First-principles data

InFeTeO6 (P4_2nm) | r²SCAN+U | distance to the next valence band of its spin: 0.21 eV
IrFe3Sr4O12 (P4/m) | r²SCAN | Curie Weiss temperature: -256 K
C14H14ClNO2S (P-1) | r²SCAN+rVV10 shifted to the HSE06 gap | refractive index at long wavelengths: 1.79 | electronic permittivity: 3.19 | refractive index at 589 nm: 1.83 | birefringence at long wavelengths: 0.289 | birefringence at 589 nm: 0.325 | Abbe number: 23
ZnCuS2 (P-4m2) | r²SCAN | colour CIELAB (L*): 37 | colour CIELAB (a*): 9 | colour CIELAB (b*): 13 | colour CIELAB (C*): 16
Sn2ZnLa (P4/nmm) | r²SCAN | plasma frequency: 4.56 eV | rms Fermi velocity: 7.15 ×10⁵ m/s | resistivity times mean free path: 18.2 ×10⁻¹⁶ Ω m² | lowest plasma frequency: 2.89 eV | highest plasma frequency: 5.20 eV | resistivity times mean free path along best axis: 14.7 ×10⁻¹⁶ Ω m²
Sc2TeSe (P-6m2) | r²SCAN | wavelength (dip in reflectance): 480 nm | reflectance (dip in reflectance): 20 %
V3Fe3NaO12 (P1) | r²SCAN+U | elastic constant (C45): -0.9 GPa | elastic constant (C46): -1.2 GPa | elastic constant (C56): 5.6 GPa
Pb3GeBr6Cl2 (C2/m) | r²SCAN+rVV10 | nearest neighbours (Ge–Br): 2.81 Å | nearest neighbours (Pb–Cl): 2.88 Å
Zn3PtLa (Cmcm) | r²SCAN | electrons per atom (filled shells, Zn 3d): 10 | band centre from the Fermi level (filled shells, Zn 3d): -7.42 eV
C7H8FNO2S (P21/c) | r²SCAN+rVV10 | electrons per atom (filled shells, N 2p): 4.0 | band centre from the valence band top (filled shells, N 2p): -4.92 eV | electrons per atom (filled shells, S 3p): 1.5 | band centre from the valence band top (filled shells, S 3p): -6.86 eV | electrons per atom (filled shells, F 2p): 5.3 | band centre from the valence band top (filled shells, F 2p): -5.63 eV
Pd2Ni2Ti2ZrAs4 (Pm) | r²SCAN | mean Bader charge (Zr): 1.67 e | mean Bader charge (Ti): 1.46 e | mean Bader charge (Ni): -0.08 e | mean Bader charge (Pd): -0.58 e | mean Bader charge (As): -0.81 e
NaZnSiO4H (P2_12_12_1) | r²SCAN | distance to the next valence band: 0.00 eV